[DFT-PBEsol] Zr3NO (R-3), (0001) surface, 15.6 Å film: work function = 4.1 eV